Computed values

Calculations on the Ru interstitial in 4H-SiC [P63mc] (4H polytype, charge -1, spin 1/2, about C1 symmetry, nucleus: C with 3 Si at 1.76 to 1.95 Å and 1 Ru at 2.00 Å, 2.0 Å from the atom with the most spin) with DD-PBE0 on HSE06 geometries yield a ¹³C Fermi contact term a of 30.5 MHz, a b(¹³C) (where A∥ = a + 2b) of 26.6 MHz and an atomic spin population (Voronoi partitioning) of 0.285 electrons.
With r2SCAN on HSE06 geometries, we obtain for Mg on C's site next to O on C's site in C [Fd-3m] (charge -1, spin 1/2, about Cs symmetry, nucleus: C with 4 C at 1.53 to 1.55 Å, 2.34 Å from the atom with the most spin) (remark: in a test radical the isotropic part was over 25% off the all-electron value) a ¹³C Fermi contact term a of 28.9 MHz and a b(¹³C) (where A∥ = a + 2b) of 3.13 MHz.